pair of neutral Al and In atoms in vacuum, lowest electronic state found, relative to the separate atoms | scalar-relativistic Hartree-Fock (remark: not checked against measurements) | interaction energy ΔE_int at 0.2 Å: 11323.1 eV | interaction energy ΔE_int at 0.25 Å: 6968.6 eV | interaction energy ΔE_int at 0.3 Å: 4624.4 eV | interaction energy ΔE_int at 0.35 Å: 3225.8 eV | interaction energy ΔE_int at 0.4 Å: 2282.6 eV | interaction energy ΔE_int at 0.45 Å: 1639.3 eV
pair of neutral Co and Zr atoms in vacuum, lowest electronic state found, relative to the separate atoms | scalar-relativistic MP2 (remark: not checked against measurements; less sure, as one determinant describes the pair poorly) | interaction energy ΔE_int at 1 Å: 93.96 eV | interaction energy ΔE_int at 1.1 Å: 52.74 eV
an isolated pair of neutral C and Os atoms, lowest electronic state found, relative to the separate atoms | scalar-relativistic LDA (remark: not checked against measurements; lacks spin-orbit coupling, which matters here) | interaction energy ΔE_int at 0.8 Å: 119.7 eV | interaction energy ΔE_int at 0.9 Å: 65.20 eV | interaction energy ΔE_int at 1 Å: 33.83 eV | interaction energy ΔE_int at 1.1 Å: 15.52 eV | interaction energy ΔE_int at 1.2 Å: 4.436 eV | interaction energy ΔE_int at 1.3 Å: -2.152 eV
pair of neutral N and Cu atoms in vacuum, lowest electronic state found, relative to the separate atoms | scalar-relativistic Hartree-Fock (remark: not checked against measurements) | interaction energy ΔE_int at 0.125 Å: 9782.6 eV | interaction energy ΔE_int at 0.15 Å: 7066.5 eV | interaction energy ΔE_int at 0.2 Å: 3998.6 eV | interaction energy ΔE_int at 0.25 Å: 2470.1 eV | interaction energy ΔE_int at 0.3 Å: 1640.8 eV | interaction energy ΔE_int at 0.35 Å: 1146.9 eV
pair of neutral He and Sr atoms in vacuum, lowest electronic state found, relative to the separate atoms | scalar-relativistic LDA (remark: not checked against measurements) | interaction energy ΔE_int at 2.2 Å: 0.507 eV | interaction energy ΔE_int at 2.4 Å: 0.346 eV | interaction energy ΔE_int at 2.6 Å: 0.242 eV | interaction energy ΔE_int at 2.8 Å: 0.167 eV | interaction energy ΔE_int at 3 Å: 0.111 eV | interaction energy ΔE_int at 3.25 Å: 0.062 eV
pair of neutral Lu and Ir atoms in vacuum, lowest electronic state found, relative to the separate atoms | scalar-relativistic PBE0 (remark: not checked against measurements) | interaction energy ΔE_int at 0.45 Å: 7242.8 eV | interaction energy ΔE_int at 0.5 Å: 5089.0 eV | interaction energy ΔE_int at 0.6 Å: 2575.1 eV | interaction energy ΔE_int at 0.7 Å: 1386.8 eV | interaction energy ΔE_int at 0.8 Å: 781.4 eV | interaction energy ΔE_int at 0.9 Å: 451.1 eV
an isolated pair of neutral Zr and Lu atoms, lowest electronic state found, relative to the separate atoms | scalar-relativistic Hartree-Fock (remark: not checked against measurements) | interaction energy ΔE_int at 0.8 Å: 576.4 eV | interaction energy ΔE_int at 0.9 Å: 353.6 eV | interaction energy ΔE_int at 1 Å: 220.9 eV | interaction energy ΔE_int at 1.1 Å: 140.9 eV | interaction energy ΔE_int at 1.2 Å: 91.47 eV | interaction energy ΔE_int at 1.3 Å: 60.62 eV
an isolated pair of neutral O and Ta atoms, lowest electronic state found, relative to the separate atoms | scalar-relativistic CCSD(T) (remark: not checked against measurements; lacks spin-orbit coupling, which matters here) | interaction energy ΔE_int at 1.4 Å: -4.125 eV | interaction energy ΔE_int at 1.5 Å: -6.725 eV
an isolated pair of neutral K and Re atoms, lowest electronic state found, relative to the separate atoms | scalar-relativistic PBE0 (remark: not checked against measurements; lacks spin-orbit coupling, which matters here) | interaction energy ΔE_int at 2.8 Å: -0.108 eV
an isolated pair of neutral V and La atoms, lowest electronic state found, relative to the separate atoms | scalar-relativistic MP2 (remark: not checked against measurements) | interaction energy ΔE_int at 0.9 Å: 242.4 eV | interaction energy ΔE_int at 1 Å: 149.4 eV | interaction energy ΔE_int at 1.1 Å: 94.35 eV | interaction energy ΔE_int at 1.2 Å: 60.35 eV | interaction energy ΔE_int at 1.3 Å: 36.78 eV | interaction energy ΔE_int at 2 Å: -2.071 eV
pair of neutral C and Co atoms in vacuum, lowest electronic state found, relative to the separate atoms | scalar-relativistic ωB97M-V (remark: not checked against measurements) | interaction energy ΔE_int at 1.4 Å: -2.280 eV
pair of neutral Mo and Lu atoms in vacuum, lowest electronic state found, relative to the separate atoms | scalar-relativistic CCSD(T) (remark: not checked against measurements) | interaction energy ΔE_int at 0.4 Å: 6851.3 eV | interaction energy ΔE_int at 0.45 Å: 4806.2 eV | interaction energy ΔE_int at 0.5 Å: 3382.8 eV | interaction energy ΔE_int at 0.6 Å: 1759.6 eV | interaction energy ΔE_int at 0.7 Å: 992.9 eV | interaction energy ΔE_int at 0.8 Å: 583.9 eV
an isolated pair of neutral Sr and Ru atoms, lowest electronic state found, relative to the separate atoms | scalar-relativistic LDA (remark: not checked against measurements) | interaction energy ΔE_int at 0.8 Å: 498.0 eV | interaction energy ΔE_int at 0.9 Å: 302.3 eV | interaction energy ΔE_int at 1 Å: 182.6 eV | interaction energy ΔE_int at 1.1 Å: 110.7 eV | interaction energy ΔE_int at 1.2 Å: 67.09 eV | interaction energy ΔE_int at 1.3 Å: 40.03 eV
pair of neutral Br and Cs atoms in vacuum, lowest electronic state found, relative to the separate atoms | scalar-relativistic Hartree-Fock (remark: not checked against measurements) | interaction energy ΔE_int at 0.7 Å: 965.5 eV | interaction energy ΔE_int at 0.8 Å: 590.5 eV | interaction energy ΔE_int at 0.9 Å: 376.4 eV | interaction energy ΔE_int at 1 Å: 251.5 eV | interaction energy ΔE_int at 1.1 Å: 173.7 eV | interaction energy ΔE_int at 1.2 Å: 121.9 eV
pair of neutral V and Cs atoms in vacuum, lowest electronic state found, relative to the separate atoms | scalar-relativistic PBE0 (remark: not checked against measurements) | interaction energy ΔE_int at 0.3 Å: 7969.3 eV | interaction energy ΔE_int at 0.35 Å: 5391.9 eV | interaction energy ΔE_int at 0.4 Å: 3803.9 eV | interaction energy ΔE_int at 0.45 Å: 2759.0 eV | interaction energy ΔE_int at 0.5 Å: 2009.8 eV | interaction energy ΔE_int at 0.6 Å: 1095.4 eV
an isolated pair of neutral Be and Re atoms, lowest electronic state found, relative to the separate atoms | scalar-relativistic ωB97M-V (remark: not checked against measurements) | interaction energy ΔE_int at 0.45 Å: 657.6 eV | interaction energy ΔE_int at 0.5 Å: 480.0 eV | interaction energy ΔE_int at 0.6 Å: 270.6 eV
pair of neutral C and Zr atoms in vacuum, lowest electronic state found, relative to the separate atoms | scalar-relativistic r2SCAN (remark: not checked against measurements; r2SCAN's free Zr atom has a configuration that isn't the lowest in CCSD(T)) | interaction energy ΔE_int at 0.7 Å: 182.2 eV | interaction energy ΔE_int at 0.8 Å: 107.1 eV | interaction energy ΔE_int at 0.9 Å: 62.06 eV | interaction energy ΔE_int at 1 Å: 35.03 eV | interaction energy ΔE_int at 1.1 Å: 18.50 eV | interaction energy ΔE_int at 1.2 Å: 8.452 eV
pair of neutral Ni and Os atoms in vacuum, lowest electronic state found, relative to the separate atoms | scalar-relativistic Hartree-Fock (remark: not checked against measurements) | interaction energy ΔE_int at 0.35 Å: 7552.2 eV | interaction energy ΔE_int at 0.4 Å: 5092.8 eV | interaction energy ΔE_int at 0.45 Å: 3559.3 eV | interaction energy ΔE_int at 0.5 Å: 2555.6 eV | interaction energy ΔE_int at 0.6 Å: 1363.4 eV | interaction energy ΔE_int at 0.7 Å: 735.7 eV
pair of neutral Pd and W atoms in vacuum, lowest electronic state found, relative to the separate atoms | scalar-relativistic MP2 (remark: not checked against measurements) | interaction energy ΔE_int at 0.4 Å: 7668.9 eV | interaction energy ΔE_int at 0.45 Å: 5301.9 eV | interaction energy ΔE_int at 0.5 Å: 3737.0 eV | interaction energy ΔE_int at 0.6 Å: 2005.3 eV | interaction energy ΔE_int at 0.7 Å: 1142.8 eV | interaction energy ΔE_int at 0.8 Å: 663.1 eV
an isolated pair of neutral Cd and Ba atoms, lowest electronic state found, relative to the separate atoms | scalar-relativistic MP2 (remark: not checked against measurements) | interaction energy ΔE_int at 0.45 Å: 4875.4 eV | interaction energy ΔE_int at 0.5 Å: 3598.4 eV | interaction energy ΔE_int at 0.7 Å: 1183.0 eV | interaction energy ΔE_int at 0.8 Å: 746.6 eV | interaction energy ΔE_int at 0.9 Å: 472.1 eV | interaction energy ΔE_int at 1 Å: 298.4 eV
an isolated pair of neutral Na and Sr atoms, lowest electronic state found, relative to the separate atoms | scalar-relativistic PBE0 (remark: not checked against measurements) | interaction energy ΔE_int at 1.8 Å: 6.358 eV | interaction energy ΔE_int at 2 Å: 3.899 eV | interaction energy ΔE_int at 2.2 Å: 2.558 eV | interaction energy ΔE_int at 2.4 Å: 1.724 eV | interaction energy ΔE_int at 2.6 Å: 1.017 eV | interaction energy ΔE_int at 2.8 Å: 0.512 eV
pair of neutral Cd and Re atoms in vacuum, lowest electronic state found, relative to the separate atoms | scalar-relativistic Hartree-Fock (remark: not checked against measurements) | interaction energy ΔE_int at 0.9 Å: 435.4 eV | interaction energy ΔE_int at 1 Å: 271.6 eV
pair of neutral Na and Lu atoms in vacuum, lowest electronic state found, relative to the separate atoms | scalar-relativistic MP2 (remark: not checked against measurements) | interaction energy ΔE_int at 0.25 Å: 7468.8 eV | interaction energy ΔE_int at 0.3 Å: 4793.0 eV | interaction energy ΔE_int at 0.35 Å: 3167.1 eV | interaction energy ΔE_int at 0.4 Å: 2178.7 eV | interaction energy ΔE_int at 0.45 Å: 1550.2 eV | interaction energy ΔE_int at 0.5 Å: 1127.1 eV
an isolated pair of neutral Fe and Cs atoms, lowest electronic state found, relative to the separate atoms | scalar-relativistic PBE0 (remark: not checked against measurements) | interaction energy ΔE_int at 1.3 Å: 42.00 eV | interaction energy ΔE_int at 1.4 Å: 27.33 eV | interaction energy ΔE_int at 1.5 Å: 17.86 eV | interaction energy ΔE_int at 1.6 Å: 11.74 eV | interaction energy ΔE_int at 1.8 Å: 5.291 eV | interaction energy ΔE_int at 2 Å: 2.274 eV
an isolated pair of neutral B and Te atoms, lowest electronic state found, relative to the separate atoms | scalar-relativistic PBE0 (remark: not checked against measurements) | interaction energy ΔE_int at 0.45 Å: 773.0 eV | interaction energy ΔE_int at 0.5 Å: 582.1 eV | interaction energy ΔE_int at 0.6 Å: 336.5 eV | interaction energy ΔE_int at 0.7 Å: 201.4 eV | interaction energy ΔE_int at 0.8 Å: 125.5 eV | interaction energy ΔE_int at 0.9 Å: 80.83 eV
an isolated pair of neutral Cl and Mo atoms, lowest electronic state found, relative to the separate atoms | scalar-relativistic CCSD(T) (remark: not checked against measurements) | interaction energy ΔE_int at 0.3 Å: 5113.6 eV | interaction energy ΔE_int at 0.35 Å: 3568.8 eV | interaction energy ΔE_int at 0.4 Å: 2515.0 eV | interaction energy ΔE_int at 0.45 Å: 1788.9 eV | interaction energy ΔE_int at 0.5 Å: 1310.4 eV | interaction energy ΔE_int at 0.6 Å: 758.8 eV
pair of neutral Sc and Sb atoms in vacuum, lowest electronic state found, relative to the separate atoms | scalar-relativistic PBE0 (remark: not checked against measurements) | interaction energy ΔE_int at 0.25 Å: 10951.9 eV | interaction energy ΔE_int at 0.3 Å: 7124.2 eV | interaction energy ΔE_int at 0.35 Å: 4802.9 eV | interaction energy ΔE_int at 0.4 Å: 3370.6 eV | interaction energy ΔE_int at 0.45 Å: 2447.1 eV | interaction energy ΔE_int at 0.5 Å: 1829.3 eV
an isolated pair of neutral Mg and S atoms, lowest electronic state found, relative to the separate atoms | scalar-relativistic ωB97M-V (remark: not checked against measurements) | interaction energy ΔE_int at 0.4 Å: 935.7 eV | interaction energy ΔE_int at 0.45 Å: 719.9 eV | interaction energy ΔE_int at 0.5 Å: 539.5 eV | interaction energy ΔE_int at 0.6 Å: 302.6 eV | interaction energy ΔE_int at 0.7 Å: 178.8 eV | interaction energy ΔE_int at 0.8 Å: 111.6 eV
pair of neutral Ni and Hg atoms in vacuum, lowest electronic state found, relative to the separate atoms | scalar-relativistic Hartree-Fock (remark: not checked against measurements) | interaction energy ΔE_int at 0.35 Å: 7899.1 eV | interaction energy ΔE_int at 0.4 Å: 5379.4 eV | interaction energy ΔE_int at 0.45 Å: 3794.9 eV | interaction energy ΔE_int at 0.5 Å: 2737.5 eV | interaction energy ΔE_int at 0.6 Å: 1450.5 eV | interaction energy ΔE_int at 0.7 Å: 799.3 eV
pair of neutral Sr and Re atoms in vacuum, lowest electronic state found, relative to the separate atoms | scalar-relativistic CCSD(T) (remark: not checked against measurements; lacks spin-orbit coupling, which matters here) | interaction energy ΔE_int at 1.1 Å: 144.6 eV | interaction energy ΔE_int at 1.2 Å: 92.44 eV | interaction energy ΔE_int at 1.3 Å: 59.70 eV | interaction energy ΔE_int at 1.4 Å: 38.39 eV | interaction energy ΔE_int at 1.5 Å: 24.52 eV | interaction energy ΔE_int at 1.6 Å: 15.63 eV
pair of neutral O and Mo atoms in vacuum, lowest electronic state found, relative to the separate atoms | scalar-relativistic ωB97M-V (remark: not checked against measurements) | interaction energy ΔE_int at 0.15 Å: 11009.6 eV | interaction energy ΔE_int at 0.2 Å: 6470.7 eV | interaction energy ΔE_int at 0.25 Å: 4068.7 eV | interaction energy ΔE_int at 0.3 Å: 2658.8 eV | interaction energy ΔE_int at 0.35 Å: 1804.3 eV | interaction energy ΔE_int at 0.4 Å: 1270.0 eV
an isolated pair of neutral Rh and Au atoms, lowest electronic state found, relative to the separate atoms | scalar-relativistic LDA (remark: not checked against measurements) | interaction energy ΔE_int at 0.9 Å: 431.7 eV | interaction energy ΔE_int at 1 Å: 264.4 eV | interaction energy ΔE_int at 1.1 Å: 165.5 eV | interaction energy ΔE_int at 1.2 Å: 105.1 eV | interaction energy ΔE_int at 1.3 Å: 66.36 eV | interaction energy ΔE_int at 1.4 Å: 41.32 eV